Simulation summary

At the r²SCAN level, AlSiCN in P3m1 shows an aa component of the lattice thermal conductivity tensor at 300 K (BTE with r2SCAN force constants) of 334.35 W/(m·K), a b-axis κ_l at T = 300 K obtained by solving the BTE with the r²SCAN functional of 334.35 W/(m·K), a phonon thermal conductivity along the c axis at 300 K from r2SCAN Boltzmann transport calculations of 231.93 W/(m·K), a κ-weighted median phonon MFP (r2SCAN, BTE, 300 K) of 461.4 nm, a lattice contribution to the thermal conductivity at 300 K (directional average, single isotope per element, r2SCAN + BTE) of 308.02 W/(m·K) and a four-phonon (4ph) share of scattering among the phonons responsible for heat transport at 300 K from the Peierls–Boltzmann equation in r2SCAN of 1.6 %. According to r2SCAN+rVV10, the (130) surface plane of ordered AgTe0.5S1.5 in Cc, No. 9 (remark: perhaps lowered by a distortion) has a surface energy per unit area of 0.48 J/m².